transition state in the aqueous cleavage of Ta-O in the TaO(OH)$_2$-OTaO(OH)$_2$ model cluster of Ta$_2$O$_5$ by the OH⁻ ion, 4 further explicit waters, etchant at 1 mol/L, hydrolysis; at this point: Ta-O breaks; ωB97M-V/SMD//B3LYP-D4; Wiberg bond index (WBI) for the Ta-O bond to the departing group 0.07; net atomic charge of the tantalum centre from intrinsic atomic orbitals 1.92 e; IAO charge on the leaving O -0.84 e
second transition state in the aqueous cleavage of the Ta-O bond of TaO(OH)2-OTaO(OH)2 (a cluster model of Ta2O5) by oxalic acid, 3 further explicit waters, etchant at 1 mol/L, a path on which the metal first binds the new group; at this point: Ta-O forms; ωB97M-V/SMD//B3LYP-D4; Wiberg bond index (WBI) for the Ta-O bond to the departing group 1.02; net atomic charge of the tantalum centre from intrinsic atomic orbitals 1.99 e; IAO charge on the leaving O -0.74 e; Wiberg bond index (WBI) for the incipient Ta–O bond 0.05